Simulation summary

At the LDA+SOC level, orthorhombic Cs2KMoBr3Cl3 (Fmm2, #42) shows a calculated VBM–CBM gap of 0.85 eV.
At the BLYP level, the (100) face of tetragonal Zr4NbN4 (I4/m, #87) (14.1 Å thin film) shows a mean density of states in a window of roughly ±0.2 eV centred on E_F of 0.444 states/eV per atom.
At the r2SCAN+D3(BJ) level, As substituting for Te in NbTeBr3 (P2/c) (1 in 8) shows a lattice parameter a of 6.701 angstrom, a b-axis length of 7.151 angstrom, a c-axis lattice parameter of 12.62 angstrom, an average nearest-neighbor distance at the 3-coordinate dopant site of 2.611 angstrom and a ΔV/V (per-atom volumes) of 0.196 %.
At the HSE level, the (100) face of tetragonal Pd5Au2Sb (I4/mmm, #139) (10.2 Å thin film) shows a vacuum work function of 4.82 eV.
At the PBEsol+DMFT level, a neutral Mn-on-W antisite in WMnFeAl (F-43m) (32-atom cell) shows a maximum PM-phase persistent d-shell moment of 2.726 μ_B and a maximum short-time (τ = 0) d-shell moment of 3.097 μ_B.
According to HSE, a neutral gallium vacancy (site 1 of 6) in monoclinic Ga6P3As2Sb (Pm, #6) (supercell of 24 atoms) has a calculated gap between the highest occupied and lowest unoccupied levels of 0.000 eV.
At the GGA-PBEsol level, the (010) face of monoclinic In2Ga2BAs5 (Cm, #8) (5.9 Å thin film) shows a surface energy σ of 0.59 J m⁻².
At the PET-OMat-S+D3(BJ) (machine-learned potential) level, orthorhombic SrYAgSSe2 (Cmcm, #63) shows a shear modulus (VRH average) of 31.10 GPa, a Young's modulus (Voigt–Reuss–Hill average) of 78.51 GPa, a Poisson's ratio (Voigt–Reuss–Hill average) of 0.262, a polycrystalline longitudinal sound velocity of 4.168 km s⁻¹, a shear sound speed (polycrystalline) of 2.366 km s⁻¹ and a Debye temperature (elastic) of 272.9 K.
At the r²SCAN level, tellurium-site bromine in tetragonal Cs3RbTe2 (P-4m2, #115) (1 in every 8 substituted) (remark: doubtful: the moment doesn't fit the electron count, so bands are partly filled on this k-mesh) shows a net magnetic moment of the simulation cell (spin only) of 0.750 μ_B and a largest atomic spin magnetic moment of 0.024 μ_B.
According to r²SCAN, a neutral magnesium-on-lead antisite defect (site 2 of 2) in monoclinic MgPb2SnTe4 (P2/m, #10) (supercell of 32 atoms) has an average outward breathing displacement of the defect's nearest neighbours of -0.171 angstrom and a maximum change in position of a host atom of 0.277 angstrom.
According to r²SCAN, a neutral Sb-on-P antisite (site 3 of 3) in In6P3As2Sb (P1) (36-atom cell) has an average outward breathing displacement of the defect's nearest neighbours of 0.201 angstrom and a maximum change in position of a host atom of 0.207 angstrom.
According to r²SCAN, the (111) face of cubic K2VBr6 (Fm-3m, #225) (17.6 Å thin film) (remark: doubtful: the run may have ended in a false, metastable or unconverged electronic or spin state) has a mean density of states in a window of roughly ±0.2 eV centred on E_F of 0.535 states/eV per atom and a spin polarization ratio near the Fermi energy of 99.76 %.
According to HSE, arsenic-site tellurium (next to 2 Ga and 2 In) in tetragonal In2GaAlAs4 (P-4m2, #115) (1 in every 16 substituted) has a calculated largest spacing between adjacent energy levels near the Fermi level of 0.863 eV and a calculated gap between the highest occupied and lowest unoccupied levels of 0.000 eV.
At the HSE level, a neutral silicon vacancy (site 2 of 3) in tetragonal Zr2Pt3NiSi4 (P-4m2, #115) (supercell of 40 atoms) shows a mean density of states in a window of roughly ±0.4 eV centred on E_F of 0.346 states/eV per atom.
At the r²SCAN level, monoclinic ZrTa3Pt2Ge4 (Cm, #8) shows a bulk elastic modulus of 181 GPa.
According to vdW-DF, SnGe3Te4 (Amm2) has a volume per atom of 35.0 Å³ per atom.
According to r²SCAN, a neutral lanthanum vacancy (next to 5 Ga and 2 Rh) in orthorhombic La4RhGa3 (Pmm2, #25) (32-atom supercell, elemental reference states) has an E_form of 2.60 eV.
According to HSE, tetragonal Pt2Pd9Cu (P4/mmm, #123) has a bulk elastic modulus of 187 GPa.
According to HSE, La5As4Bi (R-3m) (remark: doubtful: it includes the strain energy of another functional's geometry) has an enthalpy of formation of -1.70 eV atom⁻¹.
Experiment gives ZnO0.5S0.5 (alloy) a band gap of 2.6 eV (film). According to WC, Zn2OS (I-42d) has a calculated VBM–CBM gap of 1.26 eV.
At the r²SCAN level, tellurium-site phosphorus in orthorhombic Y2Se2Te (Immm, #71) (1 in every 7 substituted) shows a substitution energy of 1.84 eV.
At the r²SCAN level, a neutral iridium-on-yttrium antisite defect in cubic CaYIr4 (F-43m, #216) (supercell of 24 atoms) shows an average outward breathing displacement of the defect's nearest neighbours of -0.090 angstrom and a maximum change in position of a host atom of 0.180 angstrom.
At the TM level, rhombohedral KCrSeTe (R3m, #160) shows a largest atomic spin magnetic moment of 3.108 μ_B.
At the r2SCAN+rVV10+SOC level, a neutral Pb-on-Te antisite in PbTe2 (Pa-3) (24-atom cell, Pb-rich) shows an E_form of 0.34 eV.
At the r²SCAN level, monoclinic Ba2HgAsSb (P2_1/m, #11) shows an orientationally averaged effective hole mass (harmonic average) of 0.137 m0.
At the r²SCAN level, Hf substituting for Zr in Zr2Ti3CrN6 (P-1) (1 in 4) shows a mean density of states in a window of roughly ±0.4 eV centred on E_F of 0.383 states/eV per atom, a spin polarization ratio near the Fermi energy of -11.18 %, a net magnetic moment of the simulation cell (spin only) of 3.65 μ_B and a largest atomic spin magnetic moment of 2.310 μ_B.
According to HSE, the (100) surface of Hf2CrSi2 (P4/mbm) (9.6 Å film) (remark: doubtful: it includes the strain energy of another functional's geometry) has a surface energy σ of 1.65 J m⁻².
At the r²SCAN level, monoclinic Zr6MoAg (C2/m, #12) shows a lattice parameter a of 6.666 angstrom, a b-axis length of 6.668 angstrom and a c-axis lattice parameter of 8.315 angstrom.
At the r2SCAN+D3(BJ) level, a two-dimensional structure of rhombohedral HfZr2S6 (R-3, #148) (1 ML) shows an electron affinity χ of 5.20 eV.
At the DFT-LDA level, monoclinic Rb2CaZn2Se3S (Cm, #8) shows an enthalpy of formation of -1.25 eV atom⁻¹.
At the PET-OMAD-S (machine-learned potential) level, Zr4TiIn5 (P4/mmm) shows a bulk elastic modulus of 96 GPa.
According to rMS-RPBEl, copper-site iron in tetragonal CuIn5 (I4/mcm, #140) (1 in every 4 substituted) has a spin polarization ratio near the Fermi energy of -11.06 %, a net magnetic moment of the simulation cell (spin only) of 1.614 μ_B and a largest atomic spin magnetic moment of 2.156 μ_B.